Crystal	Space group	Method	Electrons per atom (filled shells, Cs 5p)	Band centre from the valence band top (filled shells, Cs 5p) [eV]	Electrons per atom (filled shells, Tl 6s)	Band centre from the valence band top (filled shells, Tl 6s) [eV]	Electrons per atom (filled shells, Tl 6p)	Electrons per atom (filled shells, Br 4p)
CsNaTl2Br8	I-4	r2SCAN+rVV10	6.0	-6.17	1.1	-5.67	1.4	5.4